First-principles data

1. NaLiSe (P4/nmm, #129): DFT (PBEsol) lowest optical phonon frequency at Γ (imaginary shown as negative) 99.66 cm^-1, mean clamped-ion dielectric constant 4.556, mean coefficient of linear thermal expansion at T = 300 K 28.69 10⁻⁶/K, basal-plane linear expansion coefficient α_⊥ at 300 K 33.47 10⁻⁶/K, linear thermal expansivity along c at 300 K 19.13 10⁻⁶/K, mode-averaged Grüneisen parameter at T = 300 K 1.424
2. W₂Mo₂SSe₇ (P3m1, #156): r2SCAN+rVV10 density 7.795 g cm⁻³, nearest-neighbor distance averaged over all atoms 2.509 angstrom, lattice parameter along the a axis 3.286 angstrom, cell parameter along the c axis 26.07 angstrom, avg. NN distance at the W site (6 neighbors) 2.528 angstrom